First-principles data

Within transition-state theory on r2SCAN+rVV10, a single Cu adatom at an A-type step on Cu(111) with Sn in every other edge site (remark: this method missed its lab check on barriers; the adatom is metastable, as it's lower once it enters or rearranges the surface; the added element's arrangement is assumed; the prefactor is assumed, and may be tenfold off) is found to have a rate per path of descending the step by exchange (25 °C) of 3.2e+09 s⁻¹, a rate per path of descending the step by exchange (100 °C) of 1.2e+10 s⁻¹ and a rate per path of descending the step by exchange (250 °C) of 5.1e+10 s⁻¹. Within transition-state theory on PBEsol, a single Rh adatom at a B-type step on Rh(111) with Ge in every other edge site (remark: the same calculation in r2SCAN+rVV10 missed its lab check on barriers; the adatom is metastable, as it's lower once it enters or rearranges the surface; the added element's arrangement is assumed; the prefactor is assumed, and may be tenfold off; only a scale, as the barrier is under 3 kT) is found to have a rate per path of descending the step by exchange (25 °C) of 4e+11 s⁻¹, a rate per path of descending the step by exchange (100 °C) of 5.5e+11 s⁻¹, a rate per path of descending the step by exchange (250 °C) of 8.1e+11 s⁻¹ and a rate per path of descending the step by exchange (400 °C) of 1e+12 s⁻¹.